First-principles data

We ran DFT-r2SCAN on the (Al_Ge + Ge_Al) defect complex in Al2 Ba3 Ge2 [Immm] (charge: 0) and found that its ΔE for site exchange of a nearby atom pair is 0.55 eV.

When the (As_Ga + Ga_As) defect complex in ordered GaAs₀.₂₅P₀.₇₅ [P4̄3m] (charge: 0) is calculated with DFT-r2SCAN, the ΔE for site exchange of a nearby atom pair is 3.06 eV.

We ran DFT-r2SCAN on Co and Ta on each other's sites in TaCoP [Pnma] (charge: 0) and found that its ΔE for site exchange of a nearby atom pair is 2.76 eV.

When the (C_Mg + Mg_C) defect complex in dimagnesium carbide (Mg₂C) [Fm3̄m] (charge: 0) is calculated with DFT-r2SCAN (remark: ends as another defect, in which an exchanged atom lies far from the site that it was given), the ΔE for site exchange of a nearby atom pair is 5.07 eV.

We ran DFT-r2SCAN on the (Ga_Si + Si_Ga) defect complex in Ga3 O14 Sb1 Si2 Sr3 [P321] (charge: 0) and found that its ΔE for site exchange of a nearby atom pair is 1.15 eV.

When the (Mg_Sc + Sc_Mg) defect complex in Mg1 O1 Sc4 [C2/c] (charge: 0) is calculated with DFT-r2SCAN, the ΔE for site exchange of a nearby atom pair is 0.12 eV.

When the (Te_Zn + Zn_Te) defect complex in ordered ZnTe₀.₂₅Se₀.₅S₀.₂₅ [I4̄2m] (charge: 0) is calculated with DFT-r2SCAN, the ΔE for site exchange of a nearby atom pair is 5.77 eV.

We ran DFT-r2SCAN on As and Ni on each other's sites in SrNi5As3 [Cmcm] (charge: 0) and found that its ΔE for site exchange of a nearby atom pair is 2.60 eV.